{"compound": "low-density amorphous InGaZnO4 (5.24 g/cm³)", "system": "In atom (bonded to 5 O; 2.12 Å from the defect) at an O vacancy (charge +2; the missing O was bonded to 2 In and 1 Zn; nearest metals In at 2.0 Å, In at 2.1 Å, Zn at 2.3 Å, Ga at 3.1 Å and Zn at 3.2 Å)", "method": "DFT (r2SCAN)", "remark": "not checked against measurements; a learned potential made the glass; includes a lasting rearrangement of the glass; without the cell's charged background, about 0.2 eV higher per unit of positive charge; with the core hole its sign may differ", "initial-state In 1s binding-energy shift (relative to its element's mean in the defect-free film) [eV]": 0.09, "initial-state In 1s binding-energy shift (relative to the same atom without the defect) [eV]": 0.33}